We ran PBE0-D3(BJ)//ωB97X-D3(BJ) on the gas-phase reaction Ti(N(CH3)2)4 + SiH(NH2)3 → TiH(N(CH3)2)3 + Si(NH2)3(N(CH3)2) (second reactant: a molecular model of a hydride on nitride; surface modeled: silicon nitride) (remark: not checked against measurements) and found that its activation enthalpy at 298 K relative to the separated reactants on the singlet surface is 50.2 kJ mol⁻¹.

When the gas-phase conversion of Pt(CH₂CHCH₂)₂ to Pt(CH₂CHCH₂)(CH₃O) via protonolysis by CH₃OH with release of CH₃CHCH₂ is calculated with PBE0-D3(BJ)//ωB97X-D3(BJ) (remark: the same calculation in ωB97M-V missed its lab check on activation energies; the saddle lies below the separated products), the activation enthalpy at 298 K relative to the separated reactants on the singlet surface is 52.3 kJ mol⁻¹.

We ran CCSD(T)//PBE0-D3(BJ) on the gas-phase reaction SnBr4 + H2O → SnBr3(OH) + HBr (remark: not checked against measurements; the barrier from the reactants' complex may be much higher) and found that its enthalpy of activation, ΔH‡, at T = 298 K for a single step, with separated reactants as the zero of enthalpy is 80.3 kJ mol⁻¹.

When the gas-phase reaction VMe4 + H2O → VMe3(OH) + CH4 is calculated with ωB97M(2)//PBE0-D3(BJ) (remark: not checked against measurements; the barrier from the reactants' complex may be much higher), the enthalpy of activation, ΔH‡, at T = 298 K for a single step, with separated reactants as the zero of enthalpy is 23.6 kJ mol⁻¹.